DFT results

Formula; Symmetry; Functional; Calculated minimum direct band gap [eV]
Zr3S5Se; R3; sX-LDA; 1.771